A germanium-for-silicon substitution (next to 4 Co and 6 Ni) in orthorhombic CoNi3Si2 (space group Pmc21) (substitution level 1/8) was studied in r2SCAN, where its lattice constant a equals 3.658 Å, its lattice constant b equals 7.022 Å, its lattice constant c equals 4.999 Å, its mean distance from the doped site to its 10 nearest neighbours equals 2.432 Å and its change in volume per atom equals 1.096 %.
Within PBE, monoclinic InGa5As6 (010) (space group Cm) (18.6 Å thick film) is found to have an electron affinity of 4.33 eV.
rhombohedral ordered Zn0.75Cd0.25Cl2 (space group R-3m) was studied in r2SCAN+D3(BJ), where its theoretical band gap equals 4.69 eV.
Within WC, rhombohedral Ti3NbN4 (space group R-3m) is found to have a density of states within about 0.2 eV of the Fermi level of 0.418 states/eV per atom.